At the ωB97M-V//ωB97X-D3(BJ) level, the V(SH)$_{2}$⁻ + SH channel of dissociative attachment to V(SH)$_{3}$ in the gas phase (remark: not checked against measurements) shows an E$_{th}$ (thermochemical, 0 K) of 1.13 eV.